Simulation summary

Al$_3$Cr (I4/mmm), under uniaxial strain of +2% in the [001] direction, other dimensions fixed by r²SCAN (remark: not the ground state) → electronic DOS in a window of about ±0.2 eV centered on the Fermi energy 0.313 states/eV per atom, spin polarisation in the vicinity of the Fermi level -14.79 %, maximum site-projected spin moment 2.884 μB, orbital magnetic moment μ$_L$ of the most magnetic species -0.005 μB, strain energy per atom 3.861 meV atom⁻¹, uniaxial stress (tension positive) 4.061 GPa
ZrN (P6$_3$/mmc) by r²SCAN → electronic DOS in a window of about ±0.2 eV centered on the Fermi energy 0.212 states/eV per atom
W₂ReS₂Se₄ (P3m1) by DFT-LDA → electronic DOS in a window of about ±0.2 eV centered on the Fermi energy 0.273 states/eV per atom
Ru$_7$Ti$_2$ (Fmmm), +1.5% axial strain in the [001] direction by HSE → electronic DOS in a window of about ±0.2 eV centered on the Fermi energy 0.840 states/eV per atom, strain energy per atom 2.141 meV atom⁻¹, uniaxial stress (tension positive) 3.250 GPa
Ni$_7$Ru$_3$ (C2/m), fixed Fe$_3$Ni$_7$ cell by r²SCAN (remark: doubtful: a control may not isolate what it is meant to, or may not be quite as described) → electronic DOS in a window of about ±0.2 eV centered on the Fermi energy 1.514 states/eV per atom
SnPt2SSe5 (P3m1), +3% biaxial strain in the (0001) plane, other dimensions held by LDA+SOC → electronic DOS in a window of about ±0.2 eV centered on the Fermi energy 0.162 states/eV per atom
SnLa (Pm$\bar{3}$m) by r²SCAN → electronic DOS in a window of about ±0.2 eV centered on the Fermi energy 1.289 states/eV per atom, average Fermi velocity 4.030 10⁵ m/s
CoCuCsS$_2$ (I$\bar{4}$m2), under uniaxial strain of +4.5% in the [001] direction, other dimensions fixed by optB86b-vdW → electronic DOS in a window of about ±0.2 eV centered on the Fermi energy 0.818 states/eV per atom, spin polarisation in the vicinity of the Fermi level -52.34 %, maximum site-projected spin moment 1.919 μB
Al$_2$CuCoAg$_2$Ti$_2$ (P$\bar{4}$m2) by HSE → electronic DOS in a window of about ±0.2 eV centered on the Fermi energy 0.344 states/eV per atom, spin polarisation in the vicinity of the Fermi level -27.77 %
V2Pt3Zn (P4/mmm) by rMS-RPBEl → electronic DOS in a window of about ±0.2 eV centered on the Fermi energy 0.562 states/eV per atom
FeMn$_5$ (Cm), (100)-plane biaxial strain: +1.6% by GGA-PBEsol → electronic DOS in a window of about ±0.2 eV centered on the Fermi energy 1.254 states/eV per atom, strain energy per atom 8.965 meV atom⁻¹, average in-plane normal stress (+ tensile, − compressive) 8.311 GPa
GaW$_2$C (R$\bar{3}$m), fixed Nb$_2$GaC cell by MS2 → electronic DOS in a window of about ±0.2 eV centered on the Fermi energy 0.919 states/eV per atom, average Fermi velocity 3.900 10⁵ m/s
GaNiTi$_4$N$_2$ (P$\bar{6}$m2), -0.5% axial strain in the [1$\bar{1}$00] direction by mTASK → electronic DOS in a window of about ±0.2 eV centered on the Fermi energy 0.587 states/eV per atom
BaPdGa6 (P4/mmm), +2% biaxial strain in the (001) plane by GGA-PBEsol → electronic DOS in a window of about ±0.2 eV centered on the Fermi energy 0.370 states/eV per atom, strain energy per atom 5.193 meV atom⁻¹, average in-plane normal stress (+ tensile, − compressive) 2.166 GPa
Pt$_2$Co$_3$Mo$_3$ (Pmm2) by AM05+SOC → electronic DOS in a window of about ±0.2 eV centered on the Fermi energy 1.065 states/eV per atom, maximum site-projected spin moment 1.640 μB, max. abs. orbital moment on a single atom 0.062 μB
PtCo$_6$Ni (P$\bar{6}$m2) by r²SCAN+rVV10 → electronic DOS in a window of about ±0.2 eV centered on the Fermi energy 0.552 states/eV per atom, spin polarisation in the vicinity of the Fermi level -53.25 %, maximum site-projected spin moment 1.972 μB, orbital magnetic moment μ$_L$ of the most magnetic species 0.053 μB
In$_3$Co$_2$Mn (P4/mmm) by GGA-PBEsol → electronic DOS in a window of about ±0.2 eV centered on the Fermi energy 0.601 states/eV per atom, spin polarisation in the vicinity of the Fermi level -20.72 %, modulus of rigidity (Hill average) 54.10 GPa, Hill-averaged Young's modulus 141.3 GPa, single-crystal elastic constant C11 178.7 GPa, single-crystal elastic constant C12 81.95 GPa
Pd$_2$Si (Fm$\bar{3}$m) by optB86b-vdW → electronic DOS in a window of about ±0.2 eV centered on the Fermi energy 0.596 states/eV per atom, average Fermi velocity 5.585 10⁵ m/s
Al$_3$Ru$_2$ (I4/mmm) by rSCAN (remark: doubtful: the average over energy may be far from the value at the Fermi level itself, and can even change the other way) → electronic DOS in a window of about ±0.2 eV centered on the Fermi energy 0.232 states/eV per atom
RaN$_2$ (C2/c), (010)-plane biaxial strain: +1.5% by TPSS → electronic DOS in a window of about ±0.2 eV centered on the Fermi energy 0.584 states/eV per atom
Ta$_2$TiSi$_2$ (P4/mbm) by GGA-PBEsol → electronic DOS in a window of about ±0.2 eV centered on the Fermi energy 0.290 states/eV per atom
Zr$_5$Te$_4$ (I4/m) by MS-PBEl → electronic DOS in a window of about ±0.2 eV centered on the Fermi energy 0.598 states/eV per atom
Hf$_2$Ge (I4/mcm), +0.5% axial strain in the [001] direction by GGA-PBEsol (remark: doubtful) → electronic DOS in a window of about ±0.2 eV centered on the Fermi energy 0.406 states/eV per atom
PtRu$_2$W (Amm2), (001)-plane biaxial strain: -1% by GGA-PBEsol → electronic DOS in a window of about ±0.2 eV centered on the Fermi energy 0.761 states/eV per atom, strain energy per atom 4.591 meV atom⁻¹, average in-plane normal stress (+ tensile, − compressive) -5.168 GPa